Simulation summary

r²SCAN run on ZrN (P63/mmc, no. 194) (remark: doubtful) finished: mean carrier speed at the Fermi energy = 4.638 10⁵ m/s
PW91 run on PbSn (R-3m, no. 166), initially CuPt-type (remark: doubtful) finished: mean carrier speed at the Fermi energy = 12.82 10⁵ m/s